Simulation summary

A neutral Zr monovacancy in Al3Zr2Hf2 in Cmmm, orthorhombic (cell size N_atoms = 28) was studied in r²SCAN, where its D(E) averaged from about 0.4 eV below to about 0.4 eV above E_F equals 0.643 states/eV per atom.
Substitutional La on the vanadium site in L12 Pd3V (1/8 substitution) was studied in r²SCAN+rVV10, where its D(E) averaged from about 0.4 eV below to about 0.4 eV above E_F equals 0.781 states/eV per atom, its spin polarization P close to the Fermi level equals 57.85 % and its maximum site-projected spin moment equals 1.745 μ_B.
Within PBEsol, substitutional B on the Ga site (site 1 of 2) in GaIn2Sb3 in P3m1, trigonal (1/8 substitution) is found to have an energy of substitution of 2.28 eV.
A 2D form of ZnLiCl3 in Cmc21, orthorhombic (3L) was studied in HSE06+D3(BJ), where its theoretical band gap equals 6.04 eV.
The (11-20) surface plane of Sn2Pd4MgSr in R-3m, rhombohedral (thickness t = 4.5 Å) was studied in HSE12s (remark: doubtful: it includes the strain energy of another functional's geometry), where its specific surface energy equals 0.88 J m⁻².
Within PBEsol, ordered In0.6Ga0.4P0.2Sb0.8 in Imm2, orthorhombic is found to have an incompressibility of 50 GPa.
Within r²SCAN, CuPd3Y4 in Pmm2, orthorhombic is found to have an a of 3.765 Å, a lattice parameter b of 4.512 Å and a unit cell dimension c of 10.45 Å.
Within PBEsol, K substituting for La (next to 8 Ge and 4 Pt) in La2PtGe3 in Pmm2 (1 in 8) is found to have a D(E) averaged from about 0.4 eV below to about 0.4 eV above E_F of 0.458 states/eV per atom.
Within PBEsol, the (11-20) surface of NaSmSe2 in R-3m (6.3 Å film) is found to have a specific surface energy of 0.73 J m⁻².
Within PBEsol+DMFT, TaVO4 in I-4m2, tetragonal is found to have a max. long-lived d moment (PM state) of 1.946 μ_B and an instantaneous d-shell moment (maximum over sites) of 2.157 μ_B.
Within PET-OMat-S (machine-learned potential), neutral antisite Y on the Bi sublattice in BiNiY in I-4m2, tetragonal ((001) biaxial strain ε = +2%, 24-atom cell, relative to the pure elements) is found to have an energy of formation of 2.44 eV.
Co5Pd in P4/mmm was studied in MEAM (force field), where its volume equals 11.7 Å3/atom.
Within vdW-DF2, a neutral Co self-interstitial in Ga3Co2Sr in Cmcm, orthorhombic (24-atom cell, chemical potentials of the pure elements) (remark: doubtful: it includes the strain energy of another functional's geometry) is found to have an energy of formation of 2.75 eV.
YCaNa3S4 in P-43m, cubic was studied in r²SCAN, where its volume equals 27.2 Å3/atom.
Within HSEsol, the (110) surface plane of GaCoRuGe in F-43m, cubic (thickness t = 10.4 Å) (remark: doubtful: it includes the strain energy of another functional's geometry) is found to have a specific surface energy of 1.55 J m⁻².
A neutral F monovacancy (site 1 of 3) in RhAgF5 in C2/c, monoclinic (cell size N_atoms = 28) was studied in r²SCAN+rVV10, where its D(E) averaged from about 0.4 eV below to about 0.4 eV above E_F equals 0.442 states/eV per atom, its spin polarization P close to the Fermi level equals -64.03 %, its cell spin magnetic moment equals 4.997 μ_B and its maximum site-projected spin moment equals 0.764 μ_B.
Within SevenNet-l3i5 (machine-learned potential), Y3Au3Ag3InGa2 in Imm2 is found to have a volume of 20.5 Å3/atom.
copper(II) hexafluorosilicate in P-1, triclinic was studied in PBEsol, where its maximum site-projected spin moment equals 0.756 μ_B.
A 2D form of PtSn2TaSe8 in Pm, monoclinic (1-layer) was studied in HISS+SOC, where its D(E) averaged from about 0.2 eV below to about 0.2 eV above E_F equals 0.191 states/eV per atom.
The (11-20) surface of Ba2SrZn2Ga2 in R-3m (4.5 Å film) was studied in r²SCAN, where its electron work function equals 2.54 eV.
Within HSE06, the (101) surface plane of zinc silicate in I-42m, tetragonal (thickness t = 12.1 Å) is found to have a theoretical direct gap E_g,dir of 4.725 eV. Measurements on bulk Zn2SiO4 (willemite, R-3) find a band gap of 5.4 eV.
The (100) surface plane of ordered In0.6Al0.4As0.2Sb0.8 in I-4m2, tetragonal (thickness t = 8.9 Å) was studied in PBEsol, where its electron affinity χ equals 4.11 eV.
Within PBEsol, the (100) surface of MnFe3Co in Cmmm (7.9 Å film) (remark: doubtful) is found to have an electron work function of 4.94 eV.
Within rVV10, a 2D form of Cr2Ta2O11 in R-3m, rhombohedral (2L) is found to have an electron affinity χ of 6.62 eV.